In2GeS4(121) surface (Imma); r2SCAN+rVV10; surface formation energy: 0.4 J m⁻²
Au4Hf5(001) surface (I4/mmm); DFT (r2SCAN); WF: 4.7 eV
PdSe2O6 (P21/c); r2SCAN+rVV10; E_form: -0.7 eV per atom
ZnMgSiO4 (R-3); DFT (r2SCAN); calculated Eg: 4.2 eV